Computed values

| Formula | Symmetry | System | Functional | E_vac − E_CBM [eV] |
|---|---|---|---|---|
| In4TeSe2S | - | sheet | DFT (r2SCAN) | 4.2 |
| (11-20) trigonal Al3As2GaP2 surface | P3m1 | t_film = 9.8 Å | TASK | 3.4 |